DFT results

compound; space group; case; functional; result
tetragonal Ag1 Au4 Sn3 Sr2; P-4m2; -; DFT-LDA; electronic density of states near the Fermi level (within about 0.2 eV) 0.372 states/eV per atom
SrRhIrGe2; I-4m2; +1.5% biaxial strain in the (110) plane; HSE; electronic density of states near the Fermi level (within about 0.2 eV) 0.191 states/eV per atom
LaCuGe; P-6m2; -0.75% biaxial strain in the (0001) plane; HSE; "electronic density of states near the Fermi level (within about 0.2 eV) 0.446 states/eV per atom; mean carrier speed at the Fermi energy 2.782 10⁵ m/s; elastic strain energy 1.657 meV per atom; mean in-plane normal stress in the tension-positive convention -1.478 GPa"
tetragonal Ag2 Fe1 Ni1; P4mm; -; optPBE-vdW; "electronic density of states near the Fermi level (within about 0.2 eV) 0.856 states/eV per atom; mean carrier speed at the Fermi energy 2.660 10⁵ m/s; spin polarization ratio near the Fermi energy -66.54 %; largest single-site spin moment (m_max) 2.813 Bohr magnetons; MAE per atom (> 0 for easy axis) -0.014 meV per atom; volumetric magnetocrystalline anisotropy K_mc (positive for easy axis, negative for easy plane) -0.154 MJ/m³"
hexagonal Al3 Ni1; P6₃/mmc; with the lattice vectors of IrAl₃; TM; electronic density of states near the Fermi level (within about 0.2 eV) 0.540 states/eV per atom
Fe3Co; P2/m; -; GGA-PBEsol; "electronic density of states near the Fermi level (within about 0.2 eV) 0.702 states/eV per atom; mean carrier speed at the Fermi energy 3.520 10⁵ m/s; spin polarization ratio near the Fermi energy -2.99 %; largest single-site spin moment (m_max) 2.470 Bohr magnetons"
rhombohedral Al1 In2 O6 Ti1; R3; biaxially strained by +1% in the (0001) plane; LAK; "electronic density of states near the Fermi level (within about 0.2 eV) 0.437 states/eV per atom; spin polarization ratio near the Fermi energy 94.60 %; largest single-site spin moment (m_max) 0.804 Bohr magnetons"
tetragonal Mo1 Ta7; P4/mmm; (001)-plane biaxial strain: +2%, cell clamped out of plane; r²SCAN; "electronic density of states near the Fermi level (within about 0.2 eV) 1.239 states/eV per atom; mean in-plane normal stress in the tension-positive convention 8.280 GPa"